Calculated properties

Measurements on unstrained PbSe (cubic, Fm-3m) find a band gap of 0.28 eV (298 K). PbSe (space group P42/mnm) (in the HgSe lattice) was studied in GGA-PBEsol, where its theoretical bandgap equals 0.00 eV. Within HSE, TiVMo2N2 (space group Amm2) is found to have a theoretical bandgap of 0.00 eV.